Calculations on CuAuPt₄Co₂ (P4mm, No. 99) (ε_biax = +1.5% in the (110) plane) with HSE06 yield a density of states within about 0.2 eV of the Fermi energy of 0.363 states/eV per atom, a near-EF spin polarization of -28.36 % and a maximum atom-resolved spin moment of 2.431 Bohr magnetons.
With TPSS, we obtain for Ti2CrSi6 (C222) (on the lattice of V2CrSi6) a density of states within about 0.2 eV of the Fermi energy of 0.333 states/eV per atom.
With GGA-PBEsol, we obtain for PdIr₃Sc₂Si₄ (P4̄m2, No. 115) (fixed La₂Ir₃PdSi₄ cell) a density of states within about 0.2 eV of the Fermi energy of 0.554 states/eV per atom, a G_VRH of 27.73 GPa, an aggregate Young's modulus Y (VRH) of 76.64 GPa, an elastic tensor component C11 of 154.2 GPa, an elastic tensor component C12 of 61.79 GPa and an elastic tensor component C13 of 95.64 GPa.
With MGGAC, we obtain for AuAgPt₈ (P2/m, No. 10) a density of states within about 0.2 eV of the Fermi energy of 1.210 states/eV per atom.
With rev-vdW-DF2, we obtain for GaSbSe₂Te (P3m1, No. 156) a density of states within about 0.2 eV of the Fermi energy of 0.138 states/eV per atom.
Calculations on NiRuTiHf (P4mm, No. 99) with GGA-PBEsol yield a density of states within about 0.2 eV of the Fermi energy of 0.832 states/eV per atom and a mean Fermi velocity ⟨vF⟩ of 3.307 10⁵ m/s.
With r²SCAN, we obtain for In₃MgRh (Pm3̄m, No. 221) a density of states within about 0.2 eV of the Fermi energy of 0.440 states/eV per atom.
Calculations on NiFe₅Mn₂ (P4mm, No. 99) with rev-vdW-DF2 yield a density of states within about 0.2 eV of the Fermi energy of 1.166 states/eV per atom, a near-EF spin polarization of 15.60 % and a maximum atom-resolved spin moment of 2.537 Bohr magnetons.
With GGA-PBEsol, we obtain for Cd₃Ag₃Mg₂ (P6̄m2, No. 187) (+1.6% axial strain along [11̄00] at fixed cross-section) a density of states within about 0.2 eV of the Fermi energy of 0.305 states/eV per atom, an elastic strain energy of 1.497 meV/atom and a σ (uniaxial, tension positive) of 1.828 GPa.
Calculations on SnY₂C (P6₃/mmc, No. 194) with r2SCAN+SOC yield a density of states within about 0.2 eV of the Fermi energy of 0.305 states/eV per atom.
Experiment gives unstrained MnCo2Ge (Fm-3m) an ordered moment of 3.61 μB (for Mn, spin moment, neutron scattering). With r²SCAN, we obtain for MnCo2Ge (Fm-3m) (+1% biaxial strain in the (111) plane) a density of states within about 0.2 eV of the Fermi energy of 0.333 states/eV per atom, a mean Fermi velocity ⟨vF⟩ of 5.263 10⁵ m/s, a near-EF spin polarization of 73.23 %, a maximum atom-resolved spin moment of 3.278 Bohr magnetons, an elastic strain energy of 3.015 meV/atom and an average in-plane stress (tensile positive) of 4.287 GPa.
With vdW-DF3-opt2, we obtain for Nb₄HfC₅ (R3̄m, No. 166) a density of states within about 0.2 eV of the Fermi energy of 0.287 states/eV per atom.